First-principles data

| formula | space group | case | functional | remark | result |
|---|---|---|---|---|---|
| hexagonal Ti2GaN | P63/mmc | - | r²SCAN | - | volume 12.9 A^3/atom |
| monoclinic Ag5InF8 | C2/m | - | PBEsol | - | K0 42 GPa |
| MgCd3S4 | P-43m | - | PET-OMAD-S (machine-learned potential) | - | K0 59 GPa |
| KLaGe2O6 | Imm2 | - | r²SCAN | doubtful | hole effective mass (harmonic mean over directions) 1.115 m₀ |
| monoclinic Ba4P2ClBr | P2/m | - | r²SCAN+D3(BJ)-ATM | - | softest optical mode frequency at q = 0 (negative if unstable) 52.35 cm-1; mean high-frequency relative permittivity 5.074; mean long-wavelength refractive index 2.253 |
| orthorhombic TaVGa2 | Amm2 | -0.8% biaxial strain in the (001) plane | HSE06 | - | mean density of states in a window of roughly ±0.2 eV centred on EF 0.214 states/eV per atom; mean carrier speed at the Fermi energy 4.293 10⁵ m/s; energy difference ΔE with respect to the unstrained lattice 1.668 meV atom⁻¹; mean in-plane normal stress in the tension-positive convention -2.186 GPa |
| orthorhombic AlZrTa | Cmme | - | HSE06 | doubtful: it includes the strain energy of another functional's geometry | formation enthalpy -0.02 eV/atom |
| orthorhombic Cu3TaS2Te2 | Cmm2 | - | MS-PBEl | - | calculated direct band gap 1.748 eV |